Within r²SCAN+rVV10, KGe2I5 in I4/mcm is found to have an electron density-of-states effective mass of 0.76 mₑ, a lightest principal electron mass of 0.18 mₑ, an electron effective mass in the heaviest direction of 48.54 mₑ, an energy separation to the next conduction band at the CBM of 1.13 eV, a m*_DOS,h of 4.01 mₑ and a minimum eigenvalue of the hole effective-mass tensor of 1.53 mₑ.

Within r²SCAN+rVV10, Rb2Ni3Se4 in Fmmm is found to have an electron density-of-states effective mass of 1.95 mₑ, a lightest principal electron mass of 0.69 mₑ, an electron effective mass in the heaviest direction of 1.85 mₑ, an energy separation to the next conduction band at the CBM of 0.68 eV, a m*_DOS,h of 3.65 mₑ and a minimum eigenvalue of the hole effective-mass tensor of 0.99 mₑ.

alpha-LiSiON was studied in r2SCAN, where its electron density-of-states effective mass equals 0.51 mₑ, its lightest principal electron mass equals 0.48 mₑ, its electron effective mass in the heaviest direction equals 0.55 mₑ, its energy separation to the next conduction band at the CBM equals 1.15 eV, its m*_DOS,h equals 4.55 mₑ and its minimum eigenvalue of the hole effective-mass tensor equals 1.88 mₑ.

Ga2GeO5 in P-1 was studied in r2SCAN, where its electron density-of-states effective mass equals 0.30 mₑ, its lightest principal electron mass equals 0.29 mₑ, its electron effective mass in the heaviest direction equals 0.31 mₑ, its energy separation to the next conduction band at the CBM equals 2.73 eV, its m*_DOS,h equals 5.20 mₑ and its minimum eigenvalue of the hole effective-mass tensor equals 1.64 mₑ.

Within r²SCAN+rVV10, Li2ZnS2 in P-4m2 is found to have an electron density-of-states effective mass of 0.35 mₑ, a lightest principal electron mass of 0.36 mₑ, an electron effective mass in the heaviest direction of 0.41 mₑ, an energy separation to the next conduction band at the CBM of 0.14 eV, a m*_DOS,h of 2.21 mₑ and a minimum eigenvalue of the hole effective-mass tensor of 0.78 mₑ.

Within r²SCAN+D4, MoAsTeSe in P-3m1 is found to have an electron density-of-states effective mass of 3.27 mₑ, a minimum CB to CB+1 separation ΔE_min around the CBM of 0.00 eV, a lightest principal electron mass of 0.64 mₑ, an energy separation to the next conduction band at the CBM of 0.00 eV, a m*_DOS,h of 1.56 mₑ and a minimum splitting between the top two valence bands near the VBM of 0.45 eV.

Within r2SCAN, Mg3ZnO4 in Cmmm is found to have an electron density-of-states effective mass of 0.33 mₑ, a lightest principal electron mass of 0.33 mₑ, an electron effective mass in the heaviest direction of 0.34 mₑ, an energy separation to the next conduction band at the CBM of 3.68 eV, a m*_DOS,h of 18.11 mₑ and a minimum eigenvalue of the hole effective-mass tensor of 2.31 mₑ.

Ga2IBr in Amm2 was studied in r²SCAN+D4, where its electron density-of-states effective mass equals 0.51 mₑ, its minimum CB to CB+1 separation ΔE_min around the CBM equals 0.85 eV, its lightest principal electron mass equals 0.22 mₑ, its electron effective mass in the heaviest direction equals 0.59 mₑ, its energy separation to the next conduction band at the CBM equals 1.04 eV and its m*_DOS,h equals 1.04 mₑ.

Within r²SCAN+rVV10, Te3Cl2 in P21/c is found to have an electron density-of-states effective mass of 2.84 mₑ, a lightest principal electron mass of 1.08 mₑ, an electron effective mass in the heaviest direction of 2.56 mₑ, an energy separation to the next conduction band at the CBM of 0.19 eV, a m*_DOS,h of 3.35 mₑ and a minimum eigenvalue of the hole effective-mass tensor of 0.87 mₑ.

Tl3Cu3Ta2S8 in C2 was studied in r2SCAN, where its electron density-of-states effective mass equals 1.85 mₑ, its lightest principal electron mass equals 0.966 mₑ, its electron effective mass in the heaviest direction equals 2.524 mₑ, its energy separation to the next conduction band at the CBM equals 0.02 eV, its m*_DOS,h equals 3.566 mₑ and its minimum eigenvalue of the hole effective-mass tensor equals 0.958 mₑ.

AuI (gold(I) iodide) in P42/ncm was studied in r²SCAN+rVV10, where its electron density-of-states effective mass equals 1.31 mₑ, its lightest principal electron mass equals 0.39 mₑ, its electron effective mass in the heaviest direction equals 0.55 mₑ, its energy separation to the next conduction band at the CBM equals 0.10 eV, its m*_DOS,h equals 1.17 mₑ and its minimum eigenvalue of the hole effective-mass tensor equals 0.42 mₑ.

TlNbOBr4 in C2 was studied in r²SCAN+rVV10, where its electron density-of-states effective mass equals 2.94 mₑ, its lightest principal electron mass equals 0.46 mₑ, its energy separation to the next conduction band at the CBM equals 2.46 eV, its m*_DOS,h equals 0.87 mₑ, its minimum eigenvalue of the hole effective-mass tensor equals 0.32 mₑ and its largest principal effective mass of holes equals 1.80 mₑ.

Within r2SCAN, rhombohedral double perovskite Ba2BiSbO6 is found to have an electron density-of-states effective mass of 0.77 mₑ, a lightest principal electron mass of 0.36 mₑ, an electron effective mass in the heaviest direction of 0.38 mₑ, an energy separation to the next conduction band at the CBM of 2.52 eV, a m*_DOS,h of 3.01 mₑ and a minimum eigenvalue of the hole effective-mass tensor of 0.80 mₑ.

Within r2SCAN, rhombohedral barium bismuthate is found to have an electron density-of-states effective mass of 0.58 mₑ, a lightest principal electron mass of 0.23 mₑ, an electron effective mass in the heaviest direction of 0.33 mₑ, an energy separation to the next conduction band at the CBM of 4.38 eV, a m*_DOS,h of 4.02 mₑ and a minimum eigenvalue of the hole effective-mass tensor of 0.66 mₑ.

Ra2YPaO6 in Fm-3m was studied in r2SCAN, where its electron density-of-states effective mass equals 36.40 mₑ, its energy separation to the next conduction band at the CBM equals 0.82 eV, its m*_DOS,h equals 13.39 mₑ, its minimum eigenvalue of the hole effective-mass tensor equals 1.17 mₑ, its largest principal effective mass of holes equals 1.17 mₑ and its splitting between the top two valence bands at the VBM equals 0.00 eV.